r2SCAN meta-GGA predicts that S at the Σ13 (510)[001] symmetric tilt grain boundary in fcc Cu (one solute atom per 0.98 nm²) (remark: not checked against measurements) has a surface binding energy of the solute relative to a substitutional site in bulk Cu, negative for binding, for the site inherited from the cleaved boundary of -2.71 eV.